Simulation summary

Hf3Zn2N [No. 227] | r2SCAN | cell volume per atom: 17.5 Å^3/atom
Sc3Mg6ReAu8Sn9 [No. 44] | r2SCAN | volumetric mass density: 8.54 g cm⁻³ | energy relative to competing phases: 85 meV per atom | cohesive energy Ec: 3.68 eV per atom | density of states at the Fermi level: 0.45 per eV per atom